Crystal; Symmetry; Method; E_form [eV/atom]
Tl3PbNbO5; Cm; HSE06; -1.4
CsGaPPrS2; #63; r²SCAN+rVV10; -1.4
Mo2O11Ta2; #2; HSEsol; -2.4
Cs8KSb8YZr3; #5; r2SCAN; -0.7
NiSSe; #216; r²SCAN+rVV10; -0.3
NiO6Pt2; #15; r²SCANh; -0.6
InMoSe2; #194; PBEsol; -0.5
Zn6Mn5Ge3N14; R3; r2SCAN; -0.2